compound, case, method, remark, quadrupole coupling C_Q of ¹⁷O [MHz]
a-InGaZnO4 (cooling rate 270 K/ps), "O atom (bonded to 1 In and 3 Zn at 1.94 to 2.16 Å), defect-free, quenched sample 8", HSE06 on r2SCAN geometries, such values missed their lab check; a learned potential made the glass, 3.41